- the reaction CHCO* → CH* + CO* on Mo(321): harmonic transition-state theory on optB88-vdW//rev-vdW-DF2 (remark: the same calculation in rev-vdW-DF2 missed its lab check on barriers; the saddle has no imaginary mode on a rigid slab) decadic logarithm of the forward rate coefficient in s⁻¹ at 200 °C 5.6, decadic logarithm of the forward rate coefficient in s⁻¹ at 300 °C 7.0, decadic logarithm of the forward rate coefficient in s⁻¹ at 400 °C 8.0, log10 of the backward rate constant in site⁻¹ s⁻¹ at 300 °C and unit coverages 5.0
- the reaction Ru(EtCp)* + O* → Ru* + cyclo[C(CH2CH3)CHCH(O)CHCH]* on Ru(10-11): harmonic transition-state theory on optB88-vdW//rev-vdW-DF2 (remark: the same calculation in rev-vdW-DF2 missed its lab check on barriers; the path may rise further; only an estimate, as no saddle converged) log10 of the forward rate constant in site⁻¹ s⁻¹ at 200 °C and unit coverages -10.1, log10 of the forward rate constant in site⁻¹ s⁻¹ at 300 °C and unit coverages -6.4, log10 of the forward rate constant in site⁻¹ s⁻¹ at 400 °C and unit coverages -3.8, log10 of the backward rate constant in site⁻¹ s⁻¹ at 300 °C and unit coverages 4.8